{"formula": "gaseous Mo(NtBu)2H", "case": "name: bis(tert-butylimido)hydridomolybdenum", "xc": "G0W0@ωB97X-D3(BJ)//ωB97X-D3(BJ)", "remark": "not checked against measurements", "binding energy of occupied level 19, counted from the highest, with levels of like energy grouped [eV]": 22.3, "binding energy of occupied level 20, counted from the highest, with levels of like energy grouped [eV]": 22.7, "binding energy of occupied level 21, counted from the highest, with levels of like energy grouped [eV]": 26.5}